{"compound": "lanthanum indium tin germanide (La4InSnGe4)", "space_group": "P4/m, #83", "system": "neutral vacant lanthanum site, supercell size: 30 atoms", "method": "r2SCAN+SOC", "density of electronic states g(E) within roughly 0.4 eV on either side of the Fermi level [states/eV per atom]": 0.451}
{"compound": "thortveitite-type indium germanate(110)", "space_group": "C2/m, #12", "system": "5.3 Å thick film", "method": "DFT (LDA)", "electron affinity [eV]": 6.14}
{"compound": "diamond cubic Si", "space_group": "Fd-3m", "system": "(111) surface, 9.4 Å film, hydrogen-capped", "method": "hybrid DFT (HSE06)", "ionization potential [eV]": 5.23}
{"compound": "In4CdAs4S(11-20)", "space_group": "R3m, #160", "system": "4.3 Å thick film", "method": "PET-OMAD-S (machine-learned potential)", "surface energy σ [J m⁻²]": 0.44}